1. ZrO₂(-111) (monoclinic, hydroxylated, bridging OH at 4.5 nm⁻²), surface Zr atom (bonded to 6 O, and to N of the adsorbate; 1.3 Å below the adsorbate-free surface's top heavy atom) beside the adsorbed product of the step O-H* + O-Zr(NMe2)3* → (O)2Zr(NMe2)2* + HNMe2 (earlier: Zr(NMe2)4 binds at O-H and loses NMe2 as HNMe2), coverage 0.75 per nm²: r²SCAN on r²SCAN+rVV10 geometries (remark: the product may have lower forms) Bader charge on Zr in the ground state 2.62 e, Zr Bader charge (core-hole state, incl. hole charge) 2.65 e